Computed values

When Rb3KSe2Br12 (P-4m2) is calculated with DFT (PBE), the energy of mixing from K2SeBr6 and Rb2SeBr6 in the Fm-3m structure is 0.259 meV/atom.
Experimentally, BiCuSeO (P4/nmm) has a = 3.927, c = 8.929 Å (ZrCuSiAs type). We ran DFT (LDA) on BiCuSeO (P4/nmm) and found that its lattice constant a is 3.865 Å and its lattice constant c is 8.824 Å.